When rhombohedral Ba₂TaSbO₆ [R3, No. 146] is calculated with DFT (r2SCAN), the energy of formation is -2.74 eV per atom.
When hexagonal CaPt₂ [P6₃/mmc, No. 194] is calculated with r²SCAN, from the optical spectrum, the plasma energy of the free electrons is 3.10 eV.
When Y2Ge2NH [R3m] is calculated with DFT (r2SCAN), the computed band gap is 0.00 eV.
We ran DFT (r2SCAN) on monoclinic NaCuS₄ [P2/m, No. 10] and found that its density is 3.16 g/cm³, its energy above competing phases is 88 meV/atom, its cohesive energy is 3.16 eV/atom and its states at Fermi level is 0.45 per eV per atom.